Simulation summary

compound; system; method; remark; core-level Al 2p3/2 binding energy (from the vacuum level of the adsorbate-free surface, calibrated to one measured line) [eV]
amorphous Al2O3 with 7.2 OH per nm²; "surface Al atom (bonded to 4 O, and to C of the adsorbate; 1.4 Å below the adsorbate-free surface's top heavy atom) beside reacted C2H2 (turned into C2H3O (with OH from the slab, on Al)), coverage 0.90 per nm²"; HSE06 ΔSCF on r2SCAN+rVV10 geometries; "one small patch, and a learned potential made the glass; the surface is metastable, as it has a lower form; its calibration, in a metal, may not carry over; other products may be lower"; 79.07